DFT results

Cs2RbCeCl6 (space group Fm-3m) | r²SCAN+U | opposite-spin valence band edge below the VBM 2.47 eV | opposite-spin conduction band edge above the CBM 0.83 eV
Rb3NpF7 (space group Cm) | r²SCAN+U | opposite-spin valence band edge below the VBM 2.20 eV | opposite-spin conduction band edge above the CBM 0.59 eV